Computed values

Formula	Symmetry	Functional	Remark	Energy of mixing from SrBiO3 and CaBiO3 in the R-3 structure [meV/atom]
Bi2CaO6Sr	R3	r²SCAN	doubtful: the cell and its end members may not have kept one structure	-1.886